Q: What does HSE06 on r²SCAN+rVV10 geometries give for a PtSe2 monolayer on a polar CuBiP2Se6 monolayer (PtSe2 on the polar layer's Cu-free face, √3×√3 on 1×1 cells twisted by 30°, polar layer strained to fit with its dipole pointing away from the interface) (remark: not checked against measurements)?
A: The conduction band minimum of PtSe2 relative to the vacuum level below the polar layer is -3.821 eV.